Calculated properties

crystal, space group, method, remark, bulk modulus K [GPa]
Ca2CdTe3, P-3m1, DFT-LDA, -, 50
Ba1 Nb1 O6 Ta1, Cm, MACE-MPA-0 (machine-learned potential), -, 81
Ag8 Co1 Cu1, Cmmm, EAM (force field), not the ground state, 112
HfTaNiSi3, Amm2, GGA-PBEsol, -, 159
Al1 Cd1 Li1 S3, Cm, GGA-PBEsol, -, 49
Ba4 Ge4 Mg3 Zn1, I-42m, GGA-PBEsol, -, 36
C1 N1 Nb2 Ti6, Fm-3m, GGA-PBEsol, -, 180
Ag1 La1 Li2 P2, P-3m1, DFT-LDA, -, 76
TiNiSi4, R-3m, GGA-PBEsol, -, 142
Ag1 Ni1 Sc1 Sn1, F-43m, GGA-PBEsol, -, 120
N2 Sc3 Sn2 Ti1, P3m1, GGA-PBEsol, -, 126
As1 Nb1 Sb1 Ta1, Pc, PET-OMAD-S (machine-learned potential), -, 154